DFT results

1. Yb3PbO (Pm-3m), holes: HSE06 + spin-orbit coupling maximum PF/τ at 300 K 17 ×10¹⁰ W/(m K² s), maximum PF/τ at 600 K 21 ×10¹⁰ W/(m K² s), maximum PF/τ at 900 K 21 ×10¹⁰ W/(m K² s)
2. Bi2Ge3Te6 (R3m), holes: HSE06 + spin-orbit coupling maximum PF/τ at 300 K 5.6 ×10¹⁰ W/(m K² s), maximum PF/τ at 600 K 5.2 ×10¹⁰ W/(m K² s), maximum PF/τ at 900 K 5.4 ×10¹⁰ W/(m K² s)
3. Ba(BrO3)2·H2O (C2/c), holes: HSE06 + spin-orbit coupling (remark: The holes are so heavy that they may hop rather than move in bands, which the calculation assumes) maximum PF/τ at 300 K 12 ×10¹⁰ W/(m K² s), maximum PF/τ at 600 K 12 ×10¹⁰ W/(m K² s), maximum PF/τ at 900 K 11 ×10¹⁰ W/(m K² s)
4. CaAuP (P63/mmc), electrons: HSE06 + spin-orbit coupling maximum PF/τ at 300 K 22 ×10¹⁰ W/(m K² s), maximum PF/τ at 600 K 67 ×10¹⁰ W/(m K² s), maximum PF/τ at 900 K 110 ×10¹⁰ W/(m K² s)